{"compound": "Ga4GeSiS4", "space_group": "R3m", "method": "r²SCAN+D4, averaged at 300 K", "mean hole mass [mₑ]": 0.40}
{"compound": "zinc phosphorus triselenide (Zn2P2Se6)", "space_group": "C2/m", "method": "r²SCAN, averaged at 300 K", "mean hole mass [mₑ]": 0.62}
{"compound": "MgAc2GeO6", "space_group": "Fm-3m", "method": "r²SCAN, averaged at 300 K", "mean hole mass [mₑ]": 1.89}
{"compound": "PdLaNaO3", "space_group": "C2/m", "method": "a calculation of effective masses (r²SCAN on HSE06's structure, without spin-orbit coupling)", "mean hole mass [mₑ]": 3.36, "density-of-states mass of the electrons [mₑ]": 2.07, "electron mass in the lightest direction [mₑ]": 0.18, "electrons' distance to the next band at their edge [eV]": 0.24, "density-of-states mass of the holes [mₑ]": 9.62, "hole mass in the lightest direction [mₑ]": 1.19}
{"compound": "Li6CaPb2O6", "space_group": "R-3", "method": "r²SCAN, averaged at 300 K", "mean hole mass [mₑ]": 5.17}
{"compound": "MgMnSeS", "space_group": "Pna21", "method": "r²SCAN, averaged at 300 K", "mean hole mass [mₑ]": 1.71}
{"compound": "PbGe3Se4", "space_group": "Pm", "method": "r²SCAN, averaged at 300 K", "mean hole mass [mₑ]": 0.73}
{"compound": "Li4O2H2Se", "space_group": "C2/m", "method": "r²SCAN+D4, averaged at 300 K", "mean hole mass [mₑ]": 1.02}
{"compound": "TcMnTl2Cl6", "space_group": "C2/m", "method": "r²SCAN+rVV10, averaged at 300 K", "mean hole mass [mₑ]": 3.94}
{"compound": "Zn4Si4Sb3As5", "space_group": "P1", "method": "r²SCAN, averaged at 300 K", "mean hole mass [mₑ]": 0.31}
{"compound": "sodium metagallate (NaGaO2)", "space_group": "I-42d", "method": "r²SCAN, averaged at 300 K", "mean hole mass [mₑ]": 1.90}
{"compound": "W2NbHSe6", "space_group": "Cm", "method": "r²SCAN, averaged at 300 K", "mean hole mass [mₑ]": 0.81}
{"compound": "CuSiSe2Br", "space_group": "Pmn2_1", "method": "r²SCAN+D4, averaged at 300 K", "mean hole mass [mₑ]": 0.57}
{"compound": "chromium trichloride (CrCl3)", "space_group": "P6_3/mcm", "method": "r²SCAN+rVV10, averaged at 300 K", "mean hole mass [mₑ]": 8.07}
{"compound": "CuBiBr", "space_group": "R-3m", "method": "r²SCAN+rVV10, averaged at 300 K", "mean hole mass [mₑ]": 0.42}
{"compound": "bismuth orthoniobate (BiNbO4)", "space_group": "P2/c", "method": "r²SCAN, averaged at 300 K", "mean hole mass [mₑ]": 0.92}
{"compound": "InPt2Zr2Sb", "space_group": "P-4m2", "method": "r²SCAN, averaged at 300 K", "mean hole mass [mₑ]": 0.38}
{"compound": "BiLiO2", "space_group": "C2/c", "method": "r²SCAN, averaged at 300 K", "mean hole mass [mₑ]": 2.15}
{"compound": "NaZnBN2", "space_group": "I-4m2", "method": "a calculation of effective masses (r²SCAN on HSE06's structure, without spin-orbit coupling)", "mean hole mass [mₑ]": 0.93, "density-of-states mass of the electrons [mₑ]": 0.40, "electron mass in the lightest direction [mₑ]": 0.36, "electron mass in the heaviest direction [mₑ]": 0.53, "electrons' distance to the next band at their edge [eV]": 3.26, "density-of-states mass of the holes [mₑ]": 2.67}
{"compound": "rubidium metazirconate (Rb2ZrO3)", "space_group": "Cmcm", "method": "r²SCAN, averaged at 300 K", "mean hole mass [mₑ]": 2.33}
{"compound": "cesium tin tribromide (CsSnBr3)", "space_group": "R-3c", "method": "r²SCAN+rVV10, averaged at 300 K", "mean hole mass [mₑ]": 0.08}
{"compound": "La2PbSe4", "space_group": "I-42d", "method": "r²SCAN+rVV10, averaged at 300 K", "mean hole mass [mₑ]": 1.58}
{"compound": "CuLi5I6", "space_group": "P31m", "method": "r²SCAN+D4, averaged at 300 K", "mean hole mass [mₑ]": 11.04}
{"compound": "ScCr2Ga", "space_group": "Fm-3m", "method": "r²SCAN+rVV10, averaged at 300 K", "mean hole mass [mₑ]": 0.81}
{"compound": "orthorhombic zinc germanium dinitride", "method": "r²SCAN, averaged at 300 K", "mean hole mass [mₑ]": 1.34}
{"compound": "CrLuSeS", "space_group": "Cm", "method": "r²SCAN, averaged at 300 K", "mean hole mass [mₑ]": 1.65}
{"compound": "As2Xe", "space_group": "P6_3/mmc", "method": "r²SCAN+D4, averaged at 300 K", "mean hole mass [mₑ]": 0.98}
{"compound": "TiPtBa2O6", "space_group": "Fm-3m", "method": "a calculation of effective masses (r²SCAN on HSE06's structure, without spin-orbit coupling)", "mean hole mass [mₑ]": 2.507, "density-of-states mass of the electrons [mₑ]": 3.822, "electron mass in the lightest direction [mₑ]": 0.41, "electron mass in the heaviest direction [mₑ]": 0.41, "electrons' distance to the next band at their edge [eV]": 0.00, "density-of-states mass of the holes [mₑ]": 11.025}
{"compound": "Ga2GeO5", "space_group": "C2/c", "method": "r²SCAN, averaged at 300 K", "mean hole mass [mₑ]": 2.53}
{"compound": "BiLi7O6", "space_group": "R3m", "method": "r²SCAN, averaged at 300 K", "mean hole mass [mₑ]": 2.02}
{"compound": "ZrSrN2", "space_group": "R-3m", "method": "r²SCAN+rVV10, averaged at 300 K", "mean hole mass [mₑ]": 0.54}
{"compound": "WPbSr2O6", "space_group": "P2_1/c", "method": "r²SCAN, averaged at 300 K", "mean hole mass [mₑ]": 0.69}